Computed values

Formula; Space group; System; Functional; Rigidity modulus [GPa]; Elastic modulus (E) [GPa]; observed
Ruddlesden–Popper V₂Sr₃O₇; -; -; DFT-r2SCAN; 87; 221; -
BaPd(SeO3)2; C2/c; -; r²SCAN+rVV10; 13; 36; -
orthorhombic ZrO₂; Pbcn; -; DFT-PBE; 66; 173; "ZrO2 (monoclinic, P21/c): shear modulus 96 GPa (polycrystal, 298 K); ZrO2 (phase not stated): Young's modulus 200 GPa (ceramic, in tension)"
MgTaIrPt; Cm; -; DFT-r2SCAN; 66; 173; -
Re5Os2B4; R-3m; -; DFT-r2SCAN; 225; 563; -
hexagonal GaIn₂Au₂; P6₃/mmc; -; DFT-r2SCAN; 10; 28; -
tetragonal Pa₂FeO₆; P4₂/mnm; -; r²SCAN+U; 43; 117; -
rhombohedral KSbP₂O₈; R3̄; -; DFT-r2SCAN; 29.4; 66; -
PrCo4B4; P42/n; -; DFT-PBE; 114; 290; -
hexagonal SnPtSc; P6̄2m; -; DFT-r2SCAN; 51.6; 137; -
tetragonal Al₄Ga₂LuGd; P4/mmm; -; DFT-r2SCAN; 60.4; 145; -
rhombohedral GdLiS₂; R3̄m; -; DFT-r2SCAN; 29; 72; -
alpha-spodumene (AlLiSi₂O₆); -; -; DFT-PBE; 74; 187; "shear modulus 72 GPa (spodumene, single crystal, 298 K, isotropic aggregate value); AlLiSi2O6 (keatite type, P41212): Young's modulus 118 GPa (ceramic)"
chalcostibite CuSbS₂; -; -; DFT-r2SCAN; 29; 72; -
tetragonal AlW₂Si₃; P4mm; -; DFT-r2SCAN; 159; 384; -
monoclinic VBi₂AgO₆; Cm; -; DFT-r2SCAN; 18; 51; -
Pa4VS5; R-3m; -; DFT-r2SCAN; 45; 119; -
tetragonal AgCsC₂; P4₂/mmc; -; r²SCAN+rVV10; 11; 29; -
orthorhombic SnPd₂; -; -; DFT-r2SCAN; 22; 63; -
anti-Ruddlesden-Popper Ba₄Sb₂O; I4/mmm; -; DFT-r2SCAN; 23; 57; -
LiYO2; R-3m; -; DFT-r2SCAN; 38; 100; -
YMgGa; P-62m; -; DFT-r2SCAN; 53; 126; -
cubic Ru₆Th₂BC; Fm3̄m; NM calculation; DFT-r2SCAN; 116; 297; -
Ti5B4N3; P-3m1; -; DFT-PBE; 199; 477; -